Formula  Symmetry  System  Method  Result
Cu8SnS6  Pmn2_1  spin-paired calculation  r2SCAN  ρ 4.88 g/cc; energy of cohesion 3.67 eV/atom
TaNb2N3  P-62m  -  r2SCAN  ρ 10.44 g/cc; energy relative to the most stable decomposition products 10 meV/atom; energy of cohesion 7.20 eV/atom; density of states at the Fermi level 0.04 per eV per atom